DFT results

PBEsol run on tetragonal LaPd₂Sb₂ (P4/nmm) finished: mean atomic volume = 22.4 A^3/atom